Calculated properties

Crystal	System	Functional	Remark	Bader charge on O in the ground state [e]	Atoms-in-molecules (AIM) charge on O with the core vacancy present and its charge counted [e]	Increase in the adsorbate's Bader electron population with the core hole (an overestimate of the charge transfer)
adsorbate-free Pt (111) facet	O atom (in C3NiO3; bonded to C; O-C 1.16 Å; one of 2 alike) of the adsorbed product of the step Ni(CO)4 → Ni(CO)3* + CO*, coverage 0.94 per nm²	r2SCAN on r2SCAN+rVV10 geometries	the program warned about the relaxation's electronic state; the product may have lower forms	-1.10	-0.72	0.87